DFT results

- KBeAs (P-6m2): HSE06 theoretical Eg (direct) 1.835 eV
- monoclinic Ba2CaPbSe4 (P2/m): RS-DDH theoretical Eg (direct) 3.147 eV
- LiAgPb2I6 (R3): DSH theoretical Eg (direct) 3.668 eV
- Na2SiSeO6 (R3), +2.25% biaxial strain in the (11-20) plane: HSE06 theoretical Eg (direct) 5.029 eV, energy difference ΔE with respect to the unstrained lattice 6.457 meV per atom, average in-plane stress (σxx + σyy)/2 (tensile > 0) 4.531 GPa